Computed values

Ni4SnAs3 [Imm2, #44] was studied in r²SCAN, where its shear modulus μ equals 56 GPa and its Young's modulus equals 150 GPa.

Nb5Ge [Cmmm, #65] was studied in r²SCAN, where its shear modulus μ equals 49 GPa and its Young's modulus equals 135 GPa.

Within r²SCAN+rVV10, perovskite barium hafnium sulfide is found to have a shear modulus μ of 39 GPa and a Young's modulus of 102 GPa.

Mn5O8 [C2/m, #12] was studied in r²SCAN, where its shear modulus μ equals 59 GPa and its Young's modulus equals 158 GPa.

Within r²SCAN, C15 CaNi2 [Fd-3m, #227] is found to have a shear modulus μ of 45 GPa and a Young's modulus of 117 GPa.

HfSiTe3 [Pnma, #62] was studied in r²SCAN+rVV10, where its shear modulus μ equals 15 GPa and its Young's modulus equals 36 GPa.

Within r²SCAN+D4, BiSc3Te2 [R-3m, #166] is found to have a shear modulus μ of 39 GPa and a Young's modulus of 98 GPa.

Nd2SiP [Cmcm, #63] was studied in r²SCAN+rVV10, where its shear modulus μ equals 51 GPa and its Young's modulus equals 126 GPa.

Within r²SCAN, RbPd3O6 [C2/m, #12] is found to have a shear modulus μ of 25 GPa and a Young's modulus of 64 GPa.

Within r²SCAN+rVV10, YScZn [Pnma, #62] is found to have a shear modulus μ of 40 GPa and a Young's modulus of 99 GPa.

Within r²SCAN+rVV10, Sn2WO5 [P21/c, #14] is found to have a shear modulus μ of 18 GPa and a Young's modulus of 45 GPa.

LaTiOSe2 [C2/m, #12] was studied in r²SCAN, where its shear modulus μ equals 48 GPa and its Young's modulus equals 123 GPa.

Measurements on GaAs (F-43m) find a shear modulus of 46.6 GPa and a Young's modulus of 119 GPa (single crystal). Within r²SCAN, GaAs [I4/mmm] is found to have a shear modulus μ of 21 GPa and a Young's modulus of 56 GPa.

Within r²SCAN, CaMn2Al10 [Fmmm, #69] is found to have a shear modulus μ of 53 GPa and a Young's modulus of 131 GPa.

Within r²SCAN, Li2Mg3Si2 [R3m] is found to have a shear modulus μ of 44 GPa and a Young's modulus of 103 GPa.

Fe2Co4GaSi [R-3m, #166] was studied in r²SCAN, where its shear modulus μ equals 117 GPa and its Young's modulus equals 298 GPa.